Calculated properties

GFN1-xTB (tight binding) predicts that Ge<sub>7</sub>Sn (space group Cm, #8) has a DOS near E<sub>F</sub> (about ±0.2 eV) of 0.026 states/eV per atom.
PBEsol predicts that ZnCoZrSc (space group P4mm, #99) (shear strain of +4.5% between the [001] and [100] directions) (remark: doubtful: two programs disagree under PBEsol) has a DOS near E<sub>F</sub> (about ±0.2 eV) of 0.854 states/eV per atom and a largest single-site spin moment (m<sub>max</sub>) of 0.608 μ_B.
PBEsol predicts that RuV<sub>2</sub> (space group I4/mmm, #139) has a DOS near E<sub>F</sub> (about ±0.2 eV) of 0.725 states/eV per atom, a Fermi velocity averaged over the Fermi surface of 4.273 10⁵ m/s, a G<sub>H</sub> of 115.7 GPa, an aggregate Young's modulus Y (VRH) of 301.9 GPa, an elastic stiffness c11 of 435.3 GPa and an elastic stiffness c12 of 178.7 GPa.
r2SCAN predicts that La2PdCuGe2 (space group P-6m2) (at 6 GPa) has a DOS near E<sub>F</sub> (about ±0.2 eV) of 0.581 states/eV per atom.
PBEsol gives WP<sub>2</sub> (space group Cmc2<sub>1</sub>, #36) ((001) in-plane biaxial strain of +2%) a DOS near E<sub>F</sub> (about ±0.2 eV) of 0.204 states/eV per atom, an elastic strain energy of 14.67 meV/atom and a mean in-plane stress σ<sub>∥</sub> (positive = tensile) of 7.884 GPa.
r²SCAN+SOC gives Pb<sub>4</sub>GeSn<sub>3</sub> (space group Cmm2, #35) (ε_[001] = +3.6%, uniaxial) a DOS near E<sub>F</sub> (about ±0.2 eV) of 0.152 states/eV per atom, an elastic strain energy of 4.381 meV/atom and an axial stress under uniaxial loading (tensile positive) of 1.087 GPa.
WC gives NiPd<sub>2</sub>Ta (space group P4/mmm, #123) (ε<sub>biax</sub> = -3.6% in the (001) plane, all other strains zero) a DOS near E<sub>F</sub> (about ±0.2 eV) of 1.620 states/eV per atom, a Fermi velocity averaged over the Fermi surface of 1.909 10⁵ m/s, a largest single-site spin moment (m<sub>max</sub>) of 0.000 μ_B and a DOS spin polarization near E<sub>F</sub> of 5.45 %.
revTPSS gives PdPt (space group P6<sub>3</sub>/mmc, #194) a DOS near E<sub>F</sub> (about ±0.2 eV) of 1.832 states/eV per atom and a Fermi velocity averaged over the Fermi surface of 3.037 10⁵ m/s.
AM05 gives Ti<sub>2</sub>WHfC<sub>4</sub> (space group Pmmm, #47) a DOS near E<sub>F</sub> (about ±0.2 eV) of 0.333 states/eV per atom.
OFR2 predicts that YCu3Ga2 (space group Cmmm) has a DOS near E<sub>F</sub> (about ±0.2 eV) of 0.349 states/eV per atom.
LDA predicts that ZnIrPt<sub>2</sub> (space group Cmmm, #65) (constrained to the Pt<sub>2</sub>NiZn lattice) has a DOS near E<sub>F</sub> (about ±0.2 eV) of 0.631 states/eV per atom and a Fermi velocity averaged over the Fermi surface of 5.690 10⁵ m/s.
PBEsol+D3 predicts that Tl<sub>2</sub>O<sub>2</sub>ClI (space group Pmm2, #25) ((001) in-plane biaxial strain of +2.4%) has a DOS near E<sub>F</sub> (about ±0.2 eV) of 0.138 states/eV per atom.
HISS+SOC gives V3Nb (space group P4/mmm) a DOS near E<sub>F</sub> (about ±0.2 eV) of 1.317 states/eV per atom and a Fermi velocity averaged over the Fermi surface of 4.497 10⁵ m/s.
optB86b-vdW predicts that Zr<sub>2</sub>Sc (space group I4/mmm, #139) has a DOS near E<sub>F</sub> (about ±0.2 eV) of 1.545 states/eV per atom.
r2SCAN predicts that Al<sub>5</sub>PN<sub>2</sub>Sb<sub>2</sub> (space group Imm2, #44) has a DOS near E<sub>F</sub> (about ±0.2 eV) of 0.273 states/eV per atom.
HSE06 gives NbW<sub>4</sub>Ta<sub>2</sub> (space group R-3m, #166) (remark: doubtful: the average over energy may be far from the value at the Fermi level itself, and can even change the other way) a DOS near E<sub>F</sub> (about ±0.2 eV) of 0.544 states/eV per atom.
SCAN predicts that ZnRu<sub>2</sub>V (space group P4/mmm, #123) has a DOS near E<sub>F</sub> (about ±0.2 eV) of 0.627 states/eV per atom and a Fermi velocity averaged over the Fermi surface of 3.777 10⁵ m/s.
r²SCAN+SOC gives Y2Zn6In (space group P-3m1) a DOS near E<sub>F</sub> (about ±0.2 eV) of 0.549 states/eV per atom.
PBEsol predicts that InLaSb<sub>2</sub>Te<sub>6</sub> (space group Imm2, #44) (remark: doubtful) has a DOS near E<sub>F</sub> (about ±0.2 eV) of 0.381 states/eV per atom.
r²SCAN+SOC predicts that Cu<sub>2</sub>NbTaSi<sub>4</sub> (space group P4mm, #99) has a DOS near E<sub>F</sub> (about ±0.2 eV) of 0.161 states/eV per atom.
HSE06 predicts that Pd<sub>2</sub>YLa (space group P4/mmm, #123) (constrained to the LaYAg<sub>2</sub> lattice) has a DOS near E<sub>F</sub> (about ±0.2 eV) of 0.667 states/eV per atom and a Fermi velocity averaged over the Fermi surface of 5.620 10⁵ m/s.
LDA gives SnAg<sub>5</sub> (space group C2, #5) a DOS near E<sub>F</sub> (about ±0.2 eV) of 0.283 states/eV per atom.
LDA predicts that WTa<sub>4</sub> (space group R-3m, #166) has a DOS near E<sub>F</sub> (about ±0.2 eV) of 1.070 states/eV per atom.
N12-SX gives Mn<sub>2</sub>WSi (space group Fm-3m, #225) a DOS near E<sub>F</sub> (about ±0.2 eV) of 0.093 states/eV per atom.